Simulation summary

Q: What does HSE06@PBE give for the wurtzite BP (101̄0) surface in P6₃mc (d_slab = 16.5 Å)?
A: The ionization potential is 5.29 eV.

Q: What does r²SCAN give for a neutral O vacancy (next to 1 Ti) in BaTiO3 in Pm (30-atom cell) (remark: doubtful: the cell, or its vacuum, may be too small for this result)?
A: The maximum host-atom displacement Δr_max is 0.316 Å.

Q: What does GGA-PBEsol give for Cu replacing Ag (Cu_Ag) in Ag1 Ir1 Ru6 in P4/mmm (on 1 of 4 sublattice sites)?
A: The density of states within about 0.4 eV of the Fermi energy is 1.160 states/eV per atom.

Q: What does GGA-PBEsol give for Ni replacing Ru (Ni_Ru) (site 1 of 3) in Fe1 Ru5 Sc6 in C2/m (on 1 of 10 sublattice sites)?
A: The substitutional energy is -0.22 eV.

Task: estimate the GGA-PBEsol result for Zr replacing Ir (Zr_Ir) in L10 NbIr (on 1 of 16 sublattice sites).
Answer: density of states within about 0.4 eV of the Fermi energy 0.745 states/eV per atom

Task: estimate the GGA-PBEsol result for Sn substituting for Ta in KTaO3 in Pm-3m (1 in 8) (remark: doubtful).
Answer: total magnetization of the cell 0.308 μ_B and largest atomic spin magnetic moment 0.028 μ_B

Task: estimate the LDA result for Sr replacing K (Sr_K) in Cd1 K1 N3 O6 in R3 (on 1 of 4 sublattice sites).
Answer: total magnetization of the cell 0.996 μ_B and largest atomic spin magnetic moment 0.046 μ_B

Q: What does r²SCAN+rVV10+SOC give for the C4 Mo1 Ti2 W1 (112̄0) surface in R3m (d_slab = 7.6 Å) (remark: doubtful: it includes the strain energy of another functional's geometry)?
A: The E_surf is 3.32 J/m².

Q: What does rVV10 give for Nb substituting for Sb (6-fold site) in YSb4Te7 in P-3m1 (1 in 12)?
A: The unit-cell edge length a is 4.440 Å, the c is 23.86 Å, the doped-site bond distance d_avg, averaged over the 6 nearest neighbours is 2.880 Å and the atomic volume change ΔΩ/Ω_0 is -1.052 %.

Q: What does GGA-PBEsol give for the scheelite-type EuMoO₄ (0 0 1) surface (d_slab = 8.6 Å)?
A: The electron affinity (EA) is 3.74 eV.

Q: What does MS-B86bl give for Zr replacing Ti (Zr_Ti) (3-fold site) in C3 Si1 Ti8 in R3̄m (on 1 of 16 sublattice sites)?
A: The density of states within about 0.4 eV of the Fermi energy is 0.662 states/eV per atom.

Task: estimate the HSE result for Nb1 Ta3 Zn12 in P6̄m2.
Answer: calculated bandgap 0.00 eV

Task: estimate the r²SCAN+SOC result for the (100) surface of BaMg2AgSi in I4mm (9.1 Å film).
Answer: E_vac − E_F 3.05 eV

Task: estimate the HSE result for the F6 Ta1 Tl1 (1 1 0) surface in Fm3̄m (d_slab = 10.0 Å).
Answer: E_surf 0.10 J/m²

Task: estimate the GGA-PBEsol result for a neutral F vacancy in AgF in P63/mmc (36-atom cell).
Answer: calculated energy of the lowest unoccupied state relative to the highest occupied state 0.000 eV

Task: estimate the LDA result for substitutional zinc on the boron site in tetragonal AgBGeO$_4$ in No. 82 (1 in 4).
Answer: calculated largest E_g near the Fermi energy 1.494 eV and calculated energy of the lowest unoccupied state relative to the highest occupied state 0.000 eV

Q: What does MACE-MPA-0 (machine-learned potential) give for Mn2FePd3Ni3 in R32 (remark: not the ground state)?
A: The polycrystalline shear wave velocity is 2.504 km/s and the Debye temperature Θ_D from the average sound velocity is 350.8 K.

Q: What does GGA-PBEsol give for Ga8Si3GeO4 in C2?
A: The heat of formation is -0.57 eV/atom.

Task: estimate the LDA result for Ga1 Mg1 Sc1 in Pnma.
Answer: calculated bandgap 0.00 eV

Task: estimate the r²SCAN result for Cs2GeBr4ClI in I4mm.
Answer: elastic tensor component C33 15.84 GPa, elastic tensor component C44 8.29 GPa, ΔE_mix vs. I4mm Cs₂GeCl₅I and I4mm Cs₂GeBr₅I 2.039 meV per atom, VRH Poisson's ratio 0.265, polycrystalline longitudinal sound velocity 2.155 km/s and polycrystalline shear wave velocity 1.219 km/s

Task: estimate the r²SCAN result for neutral B at an interstitial site (Bᵢ) in Nb1 Pt3 in I4/mmm (36-atom supercell).
Answer: maximum host-atom displacement Δr_max 0.190 Å

Q: What does r²SCAN give for a neutral vanadium vacancy (Vac_V) (site 3 of 4) in Au1 Ta3 V8 in P3m1 (36-atom simulation cell, with respect to the elemental phases)?
A: The energy of formation is 2.51 eV.

Task: estimate the PBEsol+DMFT result for a (0001) film of Co2Se3 (about 10 Å thick, with Cr for the outermost Co).
Answer: calculated bandgap 0.00 eV

Task: estimate the WC result for a neutral Sc-on-Rh antisite in ScRhCu4 in F-43m (24-atom cell).
Answer: density of states within about 0.4 eV of the Fermi energy 0.629 states/eV per atom

Task: estimate the MACE-MPA-0 (machine-learned potential) result for Ag1 Cu1 Pt8 in P4/m.
Answer: compression modulus 213 GPa

Task: estimate the LDA result for Pt replacing Co (Pt_Co) in Co1 Ir1 Mg1 Zr1 in F4̄3m (on 1 of 8 sublattice sites) (remark: doubtful).
Answer: total magnetization of the cell 0.013 μ_B

Task: estimate the PET-OMat-S (machine-learned potential) result for Cr1 Ir5 V4 in P4/mmm.
Answer: elastic tensor component C44 156.6 GPa, VRH Poisson's ratio 0.286, polycrystalline longitudinal sound velocity 5.303 km/s, polycrystalline shear wave velocity 2.902 km/s and Debye temperature Θ_D from the average sound velocity 402.0 K

Task: estimate the DD-RSH-CAM result for Mg replacing Be (Mg_Be) (site 2 of 2) in As4 Be2 Si1 Sn1 in I4̄ (on 1 of 10 sublattice sites).
Answer: calculated largest E_g near the Fermi energy 1.403 eV and calculated energy of the lowest unoccupied state relative to the highest occupied state 1.403 eV

Q: What does GGA-PBEsol give for the O3 Ti1 V1 (0 1 0) surface in P2₁/m (d_slab = 10.1 Å) (remark: doubtful: the cell isn't fully relaxed)?
A: The magnetic moment is 0.02 Bohr magnetons per atom.

Q: What does r²SCAN+SOC give for the C1 Ta1 Zr1 (1 1 0) surface in C2/m (d_slab = 9.1 Å)?
A: The E_vac − E_F is 2.92 eV.

Q: What does r²SCAN+D3(BJ) give for TiV3O6 in R3m?
A: The density of states within about 0.4 eV of the Fermi energy is 0.385 states/eV per atom.

Task: estimate the r²SCAN result for Te replacing Cl (Te_Cl) (site 2 of 2) in Cl5 Fr2 O1 Ta1 in I4mm (on 1 of 20 sublattice sites).
Answer: total magnetization of the cell 1 μ_B and largest atomic spin magnetic moment 0.529 μ_B